compound, case, method, remark, adsorption energy E_ads (negative = exothermic) [eV]
"MeOH adsorbed on hydroxylated α-Al2O3(0001), with 15.3 bridging OH per nm²", "molecular adsorption, coverage 0.73 nm⁻²", rev-vdW-DF2//r2SCAN+rVV10, not checked against measurements, -0.68